{"formula": "TlLi2Cl3", "sg": "Immm", "xc": "DFT-HSE06", "ΔH_f [eV atom⁻¹]": -1.6}
{"formula": "TlGeSbI6", "sg": "P312", "xc": "PET-OMat-S (machine-learned potential)", "ΔH_f [eV atom⁻¹]": -0.5}
{"formula": "LiNbPtZn", "sg": "F-43m", "xc": "DFT (LDA)", "ΔH_f [eV atom⁻¹]": -0.5}
{"formula": "Ca2ScNbO6", "sg": "Fm-3m", "xc": "N12", "ΔH_f [eV atom⁻¹]": -3.0}
{"formula": "Bi2Sn2S5", "sg": "Cm", "xc": "DFT-r2SCAN", "ΔH_f [eV atom⁻¹]": -0.4}
{"formula": "AlNiMoTi", "sg": "F-43m", "xc": "SCAN", "ΔH_f [eV atom⁻¹]": -0.3}
{"formula": "W2Nb2CN", "sg": "I-4m2", "xc": "DFT-PBEsol", "ΔH_f [eV atom⁻¹]": -0.5}
{"formula": "ordered W0.5Mo0.5Rh", "sg": "I4/mmm", "xc": "DFT-HSE06", "remark": "doubtful: it includes the strain energy of another functional's geometry", "ΔH_f [eV atom⁻¹]": -0.2}
{"formula": "IrCu2Ti", "sg": "Fm-3m", "xc": "DFT-HSE06", "ΔH_f [eV atom⁻¹]": -0.1}
{"formula": "Ca3SSe2", "sg": "Immm", "xc": "r2SCAN-L", "ΔH_f [eV atom⁻¹]": -2.3}
{"formula": "SrCaTe2", "sg": "P4/mmm", "xc": "BLYP", "ΔH_f [eV atom⁻¹]": -1.9}
{"formula": "Zn3HgSeTe3", "sg": "Pmm2", "xc": "r2SCAN+D3(BJ)-ATM", "ΔH_f [eV atom⁻¹]": -0.5}
{"formula": "HfNiCuSi2", "sg": "I-4m2", "xc": "DFT-PBEsol", "ΔH_f [eV atom⁻¹]": -0.7}
{"formula": "Nb2Ta2Hf4Si3Ge", "sg": "C2", "xc": "DFT-HSE06", "ΔH_f [eV atom⁻¹]": -0.8}
{"formula": "ZnAg2SiS4", "sg": "I-42m", "xc": "DFT-r2SCAN", "ΔH_f [eV atom⁻¹]": -0.6}
{"formula": "AuNi4Lu", "sg": "F-43m", "xc": "r2SCAN+rVV10", "ΔH_f [eV atom⁻¹]": -0.4}
{"formula": "LaTaN2O", "sg": "Fmm2", "xc": "DFT-PBEsol", "ΔH_f [eV atom⁻¹]": -2.0}
{"formula": "SnHfSe2Te2", "sg": "P3m1", "xc": "optB88-vdW", "ΔH_f [eV atom⁻¹]": -0.7}
{"formula": "Ti3Mn", "sg": "Immm", "xc": "r2SCAN+rVV10", "ΔH_f [eV atom⁻¹]": -0.1}
{"formula": "Be4HgSSe4", "sg": "R3m", "xc": "DFT (LDA)", "remark": "doubtful: it includes the strain energy of another functional's geometry", "ΔH_f [eV atom⁻¹]": -0.7}
{"formula": "HfSe5", "sg": "Cmcm", "xc": "SCAN+rVV10", "ΔH_f [eV atom⁻¹]": -0.7}
{"formula": "Sr2In", "sg": "I4/mmm", "xc": "DFT-PBEsol", "ΔH_f [eV atom⁻¹]": -0.3}
{"formula": "MoTiSiGe3", "sg": "C2", "xc": "MS0", "remark": "doubtful: it includes the strain energy of another functional's geometry", "ΔH_f [eV atom⁻¹]": -0.3}
{"formula": "strontium bromoiodide", "sg": "Pnma", "xc": "rev-vdW-DF2", "remark": "doubtful: it includes the strain energy of another functional's geometry", "ΔH_f [eV atom⁻¹]": -2.2}